At the rev-vdW-DF2 level, the band of the antisymmetric C-H stretch of CH3 bonded to Si (4 modes per cell) at the reacting site after the step O-H* + SiMe2(NMe2)2 → O-SiMe2(NMe2)* + HNMe2 on hydroxylated α-cristobalite SiO2(101) (single silanols, 4.9 OH/nm²) (in-plane cell area of 1.6 nm²) (remark: not checked against measurements; the product may have lower forms) shows an IR band intensity per simulation cell (electric field along the surface normal) of 8.4 km/mol. According to GGA-PBEsol, the band of the antisymmetric Si-N stretch of NH bonded to two Si (mixed with the bend of NH bonded to two Si; one mode per cell) at the reacting site after the step N-H* + MoF6 → N-MoF5* + HF on β-Si3N4(0001) with 6.0 NH2 and 6.0 NH per nm² (1.5 nm² cell) (remark: not checked against measurements; the product may have lower forms; less sure, as it couples to atoms that were held) has an IR band intensity per simulation cell (electric field along the surface normal) of 1.6 km/mol. According to GGA-PBEsol, the band of the bend of SiH bonded to three Si (18 modes per cell) on H-terminated Si(111) (one H per surface Si atom) (in-plane cell area of 1.2 nm²) (remark: not checked against measurements) has an IR band intensity per simulation cell (electric field along the surface normal) of 0.0 km/mol. According to GGA-PBEsol, the band of the torsion of NH2 bonded to Al (mixed with the wag of NH2 bonded to Al; the lower in wavenumber of 2 such; one mode per cell) on AlN(0001), with NH2 on three in four of the top Al atoms and NH3 on the rest (1.0 nm² cell) (remark: not checked against measurements; the slab has an unscreened polarization field) has an IR band intensity per simulation cell (electric field along the surface normal) of 4.4 km/mol. At the r2SCAN+rVV10 level, the band of the bend of GeH bonded to three Ge (4 modes per cell) at the reacting site before the step GeH3* → GeH* + H2(g) (at two bonded surface atoms (Ge-GeH3 and Ge-H)) on otherwise H-covered Ge(110) (1.4 nm² cell) (remark: not checked against measurements; this method's intensities are noisy on Si and Ge, and weak ones by twofold or more) shows an IR band intensity per simulation cell (electric field along the surface normal) of 2.9 km/mol. At the GGA-PBEsol level, the band of the bend of OH bonded to two Hf (the highest in wavenumber of 3 such; 2 modes per cell) at the reacting site before the step O-H* + SiMe3(NMe2) → O-SiMe3* + HNMe2 on HfO2(001) (monoclinic, hydroxylated, 7.6 bridging OH/nm²) (in-plane cell area of 1.1 nm²) (remark: not checked against measurements; rough, from few k-points) shows a sum of the two in-plane components of the infrared intensity per cell of 320 km/mol.